First-principles data

| compound | symmetry | method | remark | result |
|---|---|---|---|---|
| Li₂VO₃ | C2/c, no. 15 | r2SCAN+U | the magnetic order is undecided | largest atomic moment 0.73 μB; magnetisation 0.19 T; lead of parallel spins over the best other order 0.0 meV per magnetic atom |
| La₇Te₈ | P4₃32, no. 212 | r2SCAN+rVV10 | - | density 6.20 g/cm³; energy above competing phases 8 meV/atom; cohesive energy 5.16 eV/atom; states at Fermi level 0.48 per eV per atom |
| TiNb₂WO₈ | C2/m, no. 12 | optB86b-vdW | - | net magnetic moment 0.00 μB per atom |
| BAsO3 | Cc | r2SCAN, of the electrons alone, at long wavelengths | - | birefringence 0.172; refractive index 1.695 |
| La₂AlI₃ | P6̄m2, no. 187 | r²SCAN | the magnetic order is undecided | net magnetic moment 0.19 μB per atom |
| Ba2AgBiTi4O12 | Amm2 | r2SCANh | - | net magnetic moment 0.00 μB per atom |
| MnAlSi | I4mm | r²SCAN | - | electronic permittivity by r2SCAN 19.04 |
| CaMgMnTi3O8 | R3m | r²SCAN | the magnetic order is undecided | largest atomic moment 3.92 μB; magnetisation 0.22 T; size of the spin polarisation at Fermi level 100 %; lead of parallel spins over the best other order -13 meV per magnetic atom |